Calculations on one impact of a neutral 50 eV Ar atom on clean Mo(110) (75° off-normal incidence, aimed along a line 1.79 Å from one top-layer Mo atom and 1.24 Å from another, substrate temperature 0 K) with r2SCAN molecular dynamics (remark: one trajectory, not a mean) yield a polar exit angle θ_f of scattered Ar, measured from the normal of 77 degrees and a change in flight direction of the Ar projectile on reflection of 28 degrees.